| Formula | Space group | Functional | Remark | Result |
|---|---|---|---|---|
| tetragonal WAl₂O₆ | P4₂/mnm | HSEsol | - | average volume per atom 9.4 A^3/atom |
| triclinic Ti₂HfCr₃In₂Tl₄Se₁₆ | P-1 | r2SCAN | the magnetic order is undecided | magnetic moment per atom 0.10 μB per atom |